Simulation summary

According to PBEsol, Os₂YGe₂ (space group I4/mmm) has an E_form of -0.41 eV/atom.
According to PET-MAD-S 1.6 (machine-learned potential), HfFr₂Cl₆ (space group P-3m1) has an E_form of -2.32 eV/atom.
According to SevenNet-l3i5 (machine-learned potential), Cu₁₂W (space group Im-3) has an E_form of 0.26 eV/atom.
At the rVV10 level, C8H4N2 (space group P21/c) shows an E_form of 0.05 eV/atom.
At the PET-OMat-S (machine-learned potential) level, Fe₃Ta₂Nb (space group P4/mmm) shows an E_form of -0.11 eV/atom.
According to vdW-DF3-opt2, ZnRu₅Hf₄ (space group P4/mmm) (remark: doubtful: it includes the strain energy of another functional's geometry) has an E_form of -0.65 eV/atom.
According to LDA, CdPbSeTe (space group P-4m2) has an E_form of -0.24 eV/atom.
According to r²SCAN, MnInLi₂Se₄ (space group P2/m) has an E_form of -0.99 eV/atom.
At the SG4 level, V2InN (space group R3m) shows an E_form of -0.70 eV/atom.
At the r²SCAN level, Lu₂NiS₄ (space group Fd-3m) (remark: not the ground state) shows an E_form of -1.68 eV/atom.
According to PBEsol, Sc₂Te (space group P6₃mc) has an E_form of -0.61 eV/atom.
According to r²SCAN, YCaNa₃Se₄ (space group P-43m) (remark: doubtful: it includes the strain energy of another functional's geometry) has an E_form of -1.49 eV/atom.
According to MACE-MPA-0 (machine-learned potential), Pb₂TiBaO₆ (space group P4mm) has an E_form of -2.15 eV/atom.
According to r²SCAN+D3(BJ)+SOC, C₅H₇Br₂N₅ (space group Pnma) has an E_form of -0.26 eV/atom.
According to PBEsol, AlCu₄Ag₂ (space group Imm2) has an E_form of -0.01 eV/atom.
According to MACE-MPA-0 (machine-learned potential), D03 Fe₃Ge has an E_form of -0.10 eV/atom.
At the PBEsol level, ZnN₂ (space group C2/m) shows an E_form of 0.29 eV/atom.
At the LAK level, ordered Y₂Hf₀.₅Ti₁.₅O₇ (space group R-3m) (remark: doubtful: it includes the strain energy of another functional's geometry) shows an E_form of -3.79 eV/atom.
At the optB88-vdW level, Sn₃Nb₂Se₁₀ (space group C2/m) (remark: doubtful: it includes the strain energy of another functional's geometry) shows an E_form of -0.47 eV/atom.
At the PBEsol level, GeO₂ (germanium oxide) (space group I4₁/amd) (remark: doubtful: two programs disagree under PBEsol) shows an E_form of -1.67 eV/atom. Measurements on GeO2 (phase not stated) find a formation enthalpy of -535 kJ/mol.
According to MACE-MPA-0 (machine-learned potential), Cr3Ir (space group Immm) has an E_form of 0.03 eV/atom.
According to LDA, In₃Hg₂Ag₃Se₈ (space group P-4) (remark: doubtful: it includes the strain energy of another functional's geometry) has an E_form of -0.29 eV/atom.
At the HSE06 level, Sn3Zn3Se5Te (space group P4mm) (remark: doubtful: it includes the strain energy of another functional's geometry) shows an E_form of -0.39 eV/atom.
At the r²SCAN level, Y₂SrS₃ (space group P-3m1) (started as P-3m1 (form 2)) shows an E_form of -2.33 eV/atom.
At the LAK level, Al₃Ru₄Nb (space group P4/mmm) shows an E_form of -0.79 eV/atom.
At the MS2 level, PtBaTeS₆ (space group P-31m) (remark: doubtful: it includes the strain energy of another functional's geometry) shows an E_form of -0.40 eV/atom.
According to N12, HfZrAg (space group P4/nmm) has an E_form of -0.08 eV/atom.
According to HSE06, LiCu₃Au₄ (space group I4/mmm) has an E_form of -0.20 eV/atom.
At the vdW-DF3-opt2 level, SnPt2MoTe8 (space group P2/m) (remark: doubtful: it includes the strain energy of another functional's geometry) shows an E_form of -0.14 eV/atom.
At the AM05 level, ScZn₂LiO₄ (space group Aem2) (remark: doubtful: it includes the strain energy of another functional's geometry) shows an E_form of -2.17 eV/atom.
According to MS-PBEl, Au₂Ge₃ (space group P6₃/mmc) has an E_form of -0.03 eV/atom.
At the vdW-DF3-opt2 level, SnGe3 (space group R3m) (remark: doubtful: it includes the strain energy of another functional's geometry) shows an E_form of 0.05 eV/atom.